Simulation summary

The (010) surface of BaAsF (C2/m) (8.9 Å film) was studied in DFT-r2SCAN, where its electron affinity equals 2.07 eV.
Within r2SCAN+rVV10, the (112̄0) facet of sodium azide (R3̄m) (10.9 Å thin film) is found to have an electron affinity of 1.01 eV.
Within r2SCAN+rVV10, a 2D slab of nickel dioxide (P6₃mc) (2L) is found to have an electron affinity of 7.04 eV.
Within HISS+SOC, a film, in (100) orientation, of K₂CaBr₄ (roughly 12 angstroms thick, using the ordered phase's crystallographic axes, outermost bromine atoms replaced by chlorine) is found to have an electron affinity of 1.22 eV.
The (112̄0) facet of MgZn₂N₂ (P3̄m1) (8.3 Å thin film) was studied in DFT-HSE06, where its electron affinity equals 4.03 eV.
Within HISS, the (110) surface of BaVS3 (Cmc21) (17.2 Å film) (remark: doubtful) is found to have an electron affinity of 4.18 eV.
Within DFT-r2SCAN, the (101̄0) facet of Cu₂FeAlO₄ (P3̄m1) (9.8 Å thin film) is found to have an electron affinity of 4.72 eV.
A (010) film of ScAlO3 (about 8 Å thick (on the ordered crystal's own axes), with Y for the outermost Sc) was studied in DFT-HSE06, where its electron affinity equals 1.27 eV.
Within DFT-HSE06, the (100) surface of LaYO2Te (I4mm) (8.0 Å film) is found to have an electron affinity of 1.31 eV.
Within DFT-HSE06, the (110) facet of RbK₂P (Fm3̄m) (16.8 Å thin film) is found to have an electron affinity of 1.80 eV.
The (001) facet of YMoN₃ (C2/c) (11.5 Å thin film) was studied in N12, where its electron affinity equals 3.95 eV.
Within DFT-r2SCAN, the (010) facet of BaCuBiSe₃ (P2₁/m) (10.4 Å thin film) is found to have an electron affinity of 3.21 eV.